Simulation summary

Compound  Space group  Case  Functional  Calculated smallest direct gap [eV]
ruthenium diselenide  C2/m  two-dimensional (2D) nanosheet, 2-layer-thick film  HSE06+D3(BJ)  0.960
K<sub>2</sub>Li<sub>3</sub>Br<sub>5</sub>  C2/m  -  HSE  5.667